Compound & Symmetry & Case & Functional & Remark & Result \\
\hline
CsK₇Si₈ (cesium potassium silicide) & Pa3̄ & - & r²SCAN+rVV10 & - & cell volume per atom 33.4 A^3/atom \\
TiInB (titanium indium boride) & P3̄m1 & (0001) surface & the study of adsorption in BEEF-vdW (on RPBE's structures) & - & BEEF-vdW uncertainty in the adsorption energy of CO 0.04 eV \\
LiTaW3Se2S6 & P63/mmc & - & r²SCAN & - & calculated direct gap Eg^dir 1.51 eV \\
Li12Mg5Zn4S15 & Imm2 & (101) surface, another cut & r²SCAN & may be polar & surface energy 0.61 J/m^2 \\
Pd₂Th₅O₁₂ (palladium thorium oxide) & Cmmm & (001) surface & r²SCAN & on (001), C next to Pd, H to O & r2SCAN final-state (FS) energy of CH₄ split into neighbouring adsorbates 0.62 eV \\
Cu₄GeO₆ & C2 & - & r²SCAN+U+rVV10 & - & calculated band gap Eg 1.58 eV \\
F₁₆O₁₆P₈RuTl₇ & C2/m & - & r²SCAN+rVV10 & - & cell volume per atom 15.9 A^3/atom \\
Ca₁₈Mg₅PtO₂₄ (calcium magnesium platinum oxide) & P1̄ & - & PBE0 & - & total magnetic moment per atom 0.00 μB/atom \\
Ge₄MgNi₇O₁₆ & R3̄m & ion: O, by: vacancy, directions: 3 & HSE06 (on a learned potential's structures, which DFT didn't relax again where its forces were small, with any size correction from that potential's own relaxations, and in HSE06's lattice) & here with no correction for the supercell's size & HSE06 migration energy for three-dimensional vacancy-mediated O diffusion 1.39 eV \\
BaO₆PV & P2₁/c & - & HSE06 & - & calculated direct gap Eg^dir 4.19 eV \\
Y-Pt-Au compound YPt₄Au₄ & I4/mmm & - & r²SCAN & - & total magnetic moment per atom 0.00 μB/atom \\
ZrTiN₂ (zirconium titanium nitride) & R3̄m & - & r²SCAN & - & shear modulus μ 168 GPa; E 418 GPa \\
AuCa₂Cu₆O₂₄Pt₇ & P1̄ & - & r²SCAN+U & the magnetic order is undecided & highest magnetic moment on any atom 0.67 μ_B; magnetic polarization J 0.14 T; magnetic energy difference ΔE = E_other − EFM (lowest-energy other order) -5 meV per magnetic atom \\
Br₆Mg₃Se₈W₄ & P312 & - & r²SCAN+rVV10 & - & calculated band gap Eg 1.69 eV \\
Ba3GeO5 & I4/mcm & - & r²SCAN & - & total magnetic moment per atom 0.00 μB/atom \\
GeSSe & Pmmn & - & HSE06 & - & calculated band gap Eg 1.02 eV \\